Computed values

Calculations on a (110) slab of cubic Ca-Zn-Sn compound CaZnSn (F-43m) (4.7 Å thick layer) with PET-MAD-S 1.6 (machine-learned potential) yield a surface formation energy of 0.84 J/m^2.

With r2SCAN+SOC, we obtain for the (10-10) surface of LaRhGa (P-62m) (6.1 Å film) (remark: doubtful: it includes the strain energy of another functional's geometry) a surface formation energy of 1.12 J/m^2.

With PBEsol, we obtain for the (11-20) surface of IrCu3Al6 (P3m1) (8.3 Å film) a surface formation energy of 1.45 J/m^2.

Calculations on the (001) surface of W2Mo (Cmcm) (11.1 Å film) with EAM (force field) yield a surface formation energy of 2.43 J/m^2.

With r2SCAN, we obtain for a (010) slab of orthorhombic La-In compound La2In (Pnma) (5.5 Å thick layer) a surface formation energy of 0.74 J/m^2.

With SevenNet-l3i5+D3(BJ) (machine-learned potential), we obtain for a (100) slab of monoclinic Sc4GeO8 (C2/m) (10.1 Å thick layer) a surface formation energy of 1.32 J/m^2.

With rev-vdW-DF2, we obtain for the (010) surface of RbSnCl3 (Amm2) (19.0 Å film) (remark: doubtful: it includes the strain energy of another functional's geometry) a surface formation energy of 0.06 J/m^2.

With PBEsol, we obtain for a (10-10) slab of hexagonal Sc-Pt-Ag compound Sc3Pt2Ag3 (P-62m) (18.8 Å thick layer) a surface formation energy of 1.85 J/m^2.

With PBEsol, we obtain for a (010) slab of monoclinic Au-Cu-Zn compound Au4Cu5Zn (C2/m) (3.9 Å thick layer) a surface formation energy of 1.44 J/m^2.

With HSE06, we obtain for a (010) slab of orthorhombic Mg-La-Pt-Pd compound Mg4La2PtPd (Amm2) (8.5 Å thick layer) (remark: doubtful: it includes the strain energy of another functional's geometry) a surface formation energy of 1.00 J/m^2.

Calculations on a (010) slab of orthorhombic silver tin chromium selenide AgSnCrSe3 (Cmcm) (21.5 Å thick layer) with PET-OMat-S (machine-learned potential) yield a surface formation energy of 0.16 J/m^2.

Calculations on a (010) slab of wurtzite-derived ZnTiN2 (9.7 Å thick layer) with r2SCAN yield a surface formation energy of 1.80 J/m^2.

Calculations on a (100) slab of tetragonal Mg-Au-Ga compound Mg6AuGa (I4/mmm) (12.3 Å thick layer) with OFR2 (remark: doubtful: it includes the strain energy of another functional's geometry) yield a surface formation energy of 0.69 J/m^2.

With rev-vdW-DF2, we obtain for a (001) slab of monoclinic Ca-Ni-In compound CaNi2In2 (C2/m) (9.7 Å thick layer) (remark: doubtful: it includes the strain energy of another functional's geometry) a surface formation energy of 1.12 J/m^2.

With r2SCAN+rVV10, we obtain for a (100) slab of monoclinic Co-Pt-Ni compound Co2Pt3Ni4 (C2/m) (10.4 Å thick layer) (remark: doubtful: it includes the strain energy of another functional's geometry) a surface formation energy of 2.82 J/m^2.

Calculations on a (100) slab of orthorhombic CaGeO3 perovskite (8.0 Å thick layer) with HSE06 yield a surface formation energy of 1.18 J/m^2.

Calculations on a (100) slab of tetragonal Sc4SiSe3 (I4/mmm) (10.8 Å thick layer) with PBEsol yield a surface formation energy of 0.65 J/m^2.

Calculations on a (010) slab of orthorhombic Zr-Ti-Ir-In compound Zr2TiIr2In3 (Amm2) (19.3 Å thick layer) with HSE06 (remark: doubtful: it includes the strain energy of another functional's geometry) yield a surface formation energy of 1.92 J/m^2.

Calculations on a (100) slab of orthorhombic lithium zirconium oxide Li2ZrO3 (Cmmm) (10.5 Å thick layer) with SCAN (remark: doubtful: it includes the strain energy of another functional's geometry) yield a surface formation energy of 1.10 J/m^2.

Calculations on a (110) slab of monoclinic Mg-Ag-Sn compound MgAg8Sn2 (C2/m) (7.9 Å thick layer) with MS-B86bl (remark: doubtful: it includes the strain energy of another functional's geometry) yield a surface formation energy of 0.91 J/m^2.

Calculations on a (110) slab of tetragonal Sc-Pd-Zn compound ScPd5Zn4 (P4/mmm) (9.0 Å thick layer) with HISS (remark: doubtful: it includes the strain energy of another functional's geometry) yield a surface formation energy of 1.15 J/m^2.

Calculations on a (100) slab of tetragonal thallium indium fluoride TlInF3 (I4/mmm) (4.3 Å thick layer) with PET-OMAD-S (machine-learned potential) yield a surface formation energy of 0.21 J/m^2.

Calculations on the (001) surface of Pd2Al (I4/mmm) (14.8 Å film) with r2SCAN+rVV10 yield a surface formation energy of 1.75 J/m^2.

Calculations on a (100) slab of tetragonal titanium vanadium germanide TiVGe (P4/nmm) (10.6 Å thick layer) with r2SCAN+rVV10 yield a surface formation energy of 2.79 J/m^2.

With HSE12, we obtain for a (001) slab of monoclinic lanthanum nickel silicide La2Ni3Si2 (C2/m) (5.9 Å thick layer) (remark: doubtful: it includes the strain energy of another functional's geometry) a surface formation energy of 1.31 J/m^2.

Calculations on a (001) slab of orthorhombic Zr-Ta-Mo compound ZrTa5Mo6 (Immm) (13.6 Å thick layer) with HSE03 (remark: doubtful: it includes the strain energy of another functional's geometry) yield a surface formation energy of 2.92 J/m^2.

With HSE06, we obtain for a (010) slab of monoclinic Ge2SeTe (Cm) (10.1 Å thick layer) a surface formation energy of 0.32 J/m^2.

Calculations on a (100) slab of tetragonal barium copper phosphide BaCu2P2 (I4/mmm) (7.9 Å thick layer) with PBEsol yield a surface formation energy of 0.79 J/m^2.

With r2SCAN, we obtain for the (100) surface of LaCoNiAs2 (I-4m2) (8.1 Å film) (remark: doubtful: it includes the strain energy of another functional's geometry) a surface formation energy of 1.08 J/m^2.

With HSE06, we obtain for a (110) slab of orthorhombic Pt-Ag-Cu compound PtAg2Cu3 (Pmmm) (6.6 Å thick layer) (remark: doubtful: it includes the strain energy of another functional's geometry) a surface formation energy of 1.03 J/m^2.

With HSE06, we obtain for the (001) surface of NbNiB2 (Pnma) (12.2 Å film) (remark: doubtful: it includes the strain energy of another functional's geometry) a surface formation energy of 3.19 J/m^2.

With PBEsol, we obtain for a (100) slab of tetragonal In3Ga2As2Sb3 (I-4m2) (4.4 Å thick layer) a surface formation energy of 0.42 J/m^2.